{"compound": "ordered NbTe0.25S0.75Se", "system": "2D form", "method": "GGA-PBE", "remark": "doubtful: it includes the strain energy of another functional's geometry", "ΔE_mix vs. isostructural 2D NbSSe and 2D NbTeSe [meV atom⁻¹]": -7.214}
{"compound": "Be2YN2Br", "space_group": "P-6m2", "system": "(11-20) surface, 6.3 Å film", "method": "PET-OMat-S (machine-learned potential)", "remark": "doubtful: the cells may differ in a second way, such as a distortion that only some of them made, so their differences needn't come from the stated change", "E_surf [J/m²]": -0.57}
{"compound": "CoNi2Ge6", "space_group": "Immm", "method": "MACE-MPA-0 (machine-learned potential)", "formation energy from the elements [eV atom⁻¹]": -0.17}
{"compound": "andalusite (Al2SiO5)", "system": "neutral O-site vacancy (site 2 of 4), 32-atom cell, from the pure elements", "method": "SevenNet-0 (machine-learned potential)", "energy of formation [eV]": 6.37}
{"compound": "Ni3N (trinickel nitride)", "space_group": "P6_322, No. 182", "system": "neutral native N interstitial, 24-atom cell", "method": "GGA-PBEsol", "maximum host-atom displacement Δr_max [Å]": 0.119}
{"compound": "InGaS2", "space_group": "P63mc", "system": "sheet, 4 layers", "method": "HSE06+D3(BJ)", "calculated minimum direct band gap [eV]": 1.733}
{"compound": "RbGdSe2(11-20)", "space_group": "R-3m, No. 166", "system": "8.4 Å film", "method": "GGA-PBEsol", "magnetic moment per atom [μB/atom]": 1.75}
{"compound": "ZrWC", "space_group": "P3m1, No. 156", "system": "neutral W-site vacancy, 27-atom cell, from the pure elements", "method": "LAK", "remark": "doubtful: it includes the strain energy of another functional's geometry", "energy of formation [eV]": 3.71}